Computed values

Crystal & Space group & System & Method & Result & lab value \\
\hline
NbWSe$_4$ & #187 & neutral V$_{\mathrm{Nb}}$, pure-element reservoirs, 54-atom supercell & r2SCAN+D3(BJ) & ΔE$_f$ 4.89 eV & - \\
ZrNbN$_2$ & #187 & (11$\bar{2}$0) slab, d$_{slab}$ = 4.6 Å & DFT-PBE & surface energy γ 2.28 J/m² & - \\
diamond cubic silicon & - & - & HSE06@PBE & calculated width of the largest electronic gap close to E$_F$ 1.153 eV; calculated energy gap between occupied and unoccupied states 1.153 eV & band gap 1.11 eV (cubic) \\
M'-yttrium tantalate & - & (0 1 0) slab, d$_{slab}$ = 16.3 Å & DFT (LDA) & ionization potential (IP) 7.81 eV & - \\